DFT results

Compound; Space group; Case; Method; Remark; Result
InNi4Zr; F-43m, cubic; substitutional Cd on the In site (Cd_In), 1 out of 4; LDA; -; average DOS within approximately ±0.4 eV of the Fermi level 0.824 states/eV per atom
ordered Ta3.5Nb0.5N3; C2/m, monoclinic; -; r²SCAN; -; "average DOS within approximately ±0.4 eV of the Fermi level 0.312 states/eV per atom; Voigt–Reuss–Hill shear modulus 175.9 GPa; Young's modulus (Voigt–Reuss–Hill average) 447.2 GPa; frequency of the highest optical mode at Γ in the computed cell 638.7 cm⁻¹; excess enthalpy over a mechanical mixture of I4/mmm Nb4N3 and I4/mmm Ta4N3 3.373 meV per atom; Poisson's ratio (Hill) 0.271"
Ti4GeC2P; P-6m2, hexagonal; neutral P antisite on the Ge site (P_Ge), supercell of 32 atoms; r2SCAN+D3(BJ); -; average DOS within approximately ±0.4 eV of the Fermi level 0.408 states/eV per atom
CoRb2S2; Ibam, orthorhombic; -; GGA-PBEsol; not the ground state; "average DOS within approximately ±0.4 eV of the Fermi level 0.598 states/eV per atom; spin polarization near the Fermi level -74.13 %; maximum spin magnetic moment on a single atom 2.173 μ_B"
Ni5PdFe6; Cmmm, orthorhombic; neutral O at an interstitial site (O_i), supercell of 36 atoms; r²SCAN; -; "average DOS within approximately ±0.4 eV of the Fermi level 0.604 states/eV per atom; spin polarization near the Fermi level -53.69 %; maximum spin magnetic moment on a single atom 3.013 μ_B"
SnGe4Si; Pm, monoclinic; substitutional Sb on the Sn site (Sb_Sn) (next to 3 Ge and 1 Si), 1 out of 4; HSE06; -; average DOS within approximately ±0.4 eV of the Fermi level 0.175 states/eV per atom
Nb2WSe2Te4; P3m1; neutral W-on-Te antisite (site 3 of 4), 36-atom cell; r²SCAN; -; average DOS within approximately ±0.4 eV of the Fermi level 0.450 states/eV per atom
ScNi4Au; F-43m; neutral Au vacancy, 24-atom cell; SCAN; -; average DOS within approximately ±0.4 eV of the Fermi level 0.959 states/eV per atom
Al2Zn2Mg; I4/mmm, tetragonal; substitutional Ni on the Zn site (Ni_Zn), 1 out of 10; HSE06; -; average DOS within approximately ±0.4 eV of the Fermi level 0.284 states/eV per atom
Al3NiCo3; R3m, rhombohedral; substitutional Ru on the Co site (Ru_Co) (site 1 of 3), 16.7% Ru substitution; r²SCAN; -; "average DOS within approximately ±0.4 eV of the Fermi level 0.754 states/eV per atom; spin polarization near the Fermi level -48.20 %; maximum spin magnetic moment on a single atom 1.780 μ_B"
NbIr3AlSi; I4/mmm; -; GGA-PBEsol; -; "average DOS within approximately ±0.4 eV of the Fermi level 0.320 states/eV per atom; excess enthalpy over a mechanical mixture of P4/mmm NbIr3Al2 and P4/mmm NbIr3Si2 -29.95 meV per atom"
Nb10Si7; P-31m, trigonal; neutral native Nb interstitial (Nb_i), supercell of 34 atoms; r2SCAN+SOC; doubtful: the average over energy may be far from the value at the Fermi level itself, and can even change the other way; average DOS within approximately ±0.4 eV of the Fermi level 0.477 states/eV per atom
Pt5RhTa6; Immm, orthorhombic; neutral Ta vacancy defect (v_Ta) (next to 7 Pt, 1 Rh and 4 Ta), supercell of 36 atoms; GGA-PBEsol; -; average DOS within approximately ±0.4 eV of the Fermi level 0.647 states/eV per atom
Ru2CaP2; I4/mmm, tetragonal; substitutional Mg on the Ca site (Mg_Ca), 1 out of 5; TM; -; average DOS within approximately ±0.4 eV of the Fermi level 0.319 states/eV per atom
PtLa2Ge3; Pmm2, orthorhombic; substitutional Sr on the La site (Sr_La) (next to 8 Ge and 4 Pt), 1 out of 8; BEEF-vdW; -; average DOS within approximately ±0.4 eV of the Fermi level 0.467 states/eV per atom
Y6In2NO; Fm-3m; neutral In vacancy, 40-atom cell; SOGGA; -; average DOS within approximately ±0.4 eV of the Fermi level 0.614 states/eV per atom
uranium trisilicide; Pm-3m, cubic; -; TM; -; average DOS within approximately ±0.4 eV of the Fermi level 0.773 states/eV per atom
SrPtAl6; P4/mmm; neutral Al vacancy (5-fold site), 32-atom cell; HSE03+SOC; -; average DOS within approximately ±0.4 eV of the Fermi level 0.289 states/eV per atom
Zn3Au4Ti; P4/mmm, tetragonal; -; v2-sregTM; -; average DOS within approximately ±0.4 eV of the Fermi level 0.486 states/eV per atom
Zr3SnTe8; P63mc; neutral Zr interstitial, 24-atom cell; MS-B86bl; -; average DOS within approximately ±0.4 eV of the Fermi level 0.379 states/eV per atom
Cu2AgCo9; C2/m, monoclinic; substitutional Au on the Cu site (Au_Cu), 1 out of 8; r2SCAN+rVV10; -; "average DOS within approximately ±0.4 eV of the Fermi level 0.808 states/eV per atom; spin polarization near the Fermi level -67.30 %; total magnetic moment per cell 68.84 μ_B; maximum spin magnetic moment on a single atom 2.030 μ_B"
AlB2-type MgB2; P6/mmm; Lu substituting for Mg, 1 in 24; MS-B86bl; -; average DOS within approximately ±0.4 eV of the Fermi level 0.207 states/eV per atom
Sc8As3PSe4; R-3m, rhombohedral; -; HISS; -; average DOS within approximately ±0.4 eV of the Fermi level 0.316 states/eV per atom
In2AuPd5; I4/mmm, tetragonal; neutral Pd vacancy defect (v_Pd) (next to 2 Au, 4 In and 6 Pd), supercell of 32 atoms; vdW-DF2; -; average DOS within approximately ±0.4 eV of the Fermi level 0.420 states/eV per atom